Simulation summary

crystal, space group, theory, remark, result, experiment
Rb2Cs3Br2Cl3, I4/mmm, HSE06, -, calculated least direct gap 6.17 eV, -
GaCo2S3Cl, Cm, r2SCAN, -, largest atomic moment 2.27 μB; magnetisation 0.00 T; lead of parallel spins over the best other order -108.1 meV per magnetic atom, -
CsCoCl3 (cesium cobalt trichloride), P6_3/mmc, r²SCAN+rVV10, -, density 3.79 g/cm³; energy above competing phases -32 meV/atom; cohesive energy 3.60 eV/atom, -
B8 barium oxide, -, r²SCANh, -, calculated least direct gap 3.68 eV; density 6.23 g/cm³; energy above competing phases 17 meV/atom, "BaO (NaCl type, Fm-3m): smallest direct gap 3.98 eV (single crystal, 2 K, direct gap at X point); BaO (halite, Fm-3m): density 6.09 g/cm³ (calculated from molar volume)"
Si4BC4S, P-3m1, r²SCAN+rVV10, -, net moment 0.00 μB per atom, -
TiSi2, I41/amd, PBE, -, net moment 0.00 μB per atom, -
TiPa2, R-3m, PBE, -, density 12.61 g/cm³; energy above competing phases 60 meV/atom; cohesive energy 6.33 eV/atom; states at Fermi level 2.10 per eV per atom, -
Co4W7B7Te2, Cm, r²SCAN+rVV10, -, energy of formation -0.29 eV per atom, -
In2CaTe4, I422, r2SCAN, -, volume 34.6 Å³ per atom, -
Be6B2O9, P1, r2SCAN, -, net moment 0.00 μB per atom, -
FeTiO3 (iron(II) titanate), P1, r²SCAN+U, the magnetic order is undecided, net moment 0.30 μB per atom, -
Si2H3O(OH)Cl2, P1, r²SCAN+rVV10, -, density 1.78 g/cm³; energy above competing phases 117 meV/atom; cohesive energy 3.91 eV/atom, -
SrLiAs, P6_3/mmc, HSE06, -, calculated band gap 1.89 eV, -
Sn2Pd4ZrTm, P4/mmm, PBE, -, volume 18.7 Å³ per atom, -
CdCa2P2, Cmc2_1, PBE, -, density 3.52 g/cm³; energy above competing phases -40 meV/atom; cohesive energy 3.24 eV/atom, -
UGeS, P4/nmm, r2SCAN, -, net moment 0.00 μB per atom, -